RPBE//rev-vdW-DF2 predicts that C₂H₆* dissociation to 2 CH₃* on Ru(10-15) (remark: the reactant is unbound in this method, so this means little) has a reaction barrier measured from the adsorbed reactant of 1.69 eV.